DFT results

compound & symmetry & system & measured & method & remark & E$_{surf}$ [J m-2] \\
\hline
orthorhombic zinc silicon nitride & - & (100) slab, 5.2 Å film & - & MACE-MPA-0 (machine-learned potential) & - & 1.7 \\
orthorhombic ZrTaSi$_4$ & F222 & (110) slab, 4.3 Å film & - & PET-OMat-S (machine-learned potential) & - & 1.6 \\
orthorhombic MgCdZn$_2$O$_4$ & Amm2 & (010) slab, 7.9 Å film & - & r2SCAN & doubtful: it includes the strain energy of another functional's geometry & 2.6 \\
rhombohedral lanthanum aluminate & R-3c & (11-20) slab, 5.4 Å film & - & PBEsol & - & 1.3 \\
rhombohedral cesium oxide & R-3m & (11-20) slab, 10.6 Å film & - & PBEsol & doubtful: it includes the strain energy of another functional's geometry & 0.2 \\
orthorhombic Sc$_3$CoC$_4$ & Immm & (100) slab, 5.1 Å film & - & PW91 & doubtful: it includes the strain energy of another functional's geometry & 2.5 \\
monoclinic Fe$_4$Co & C2/m & (100) slab, 6.9 Å film & - & EAM (force field) & - & 1.7 \\
iridium & - & (001) slab, 9.6 Å film & - & vdW-DF-C09 & doubtful: it includes the strain energy of another functional's geometry & 3.9 \\
tetragonal hafnium silicate & I4$_1$/amd & (110) slab, 9.2 Å film & - & PET-OMat-S (machine-learned potential) & - & 1.2 \\
rhombohedral CdHgZn$_3$S$_5$ & R3m & (11-20) slab, 5.9 Å film & - & PET-OMat-S (machine-learned potential) & - & 0.3 \\
epsilon-Ag$_3$Sn & Pmmn & (100) slab, 9.8 Å film & - & PBE+D3(BJ) & doubtful: it includes the strain energy of another functional's geometry & 1.0 \\
zinc-blende titanium carbide & F-43m & (110) slab, 11.6 Å film & TiC (Fm-3m): mean surface energy = 1.19 J/m² (face) & LAK & doubtful: it includes the strain energy of another functional's geometry & 2.1 \\
orthorhombic WMo & Cmmm & (010) slab, 4.5 Å film & - & PBE+rVV10L & doubtful: it includes the strain energy of another functional's geometry & 3.3 \\
fluorite-type nickel disilicide & - & (111) slab, 18.7 Å film & - & PBEsol & - & 1.2 \\
Cd4HgTe5 & R3m & (11-20) surface, 6.9 Å film & - & PBEsol & - & 0.3 \\
ScInN2 & R-3m & (11-20) surface, 8.2 Å film & - & r2SCAN & doubtful: it includes the strain energy of another functional's geometry & 2.4 \\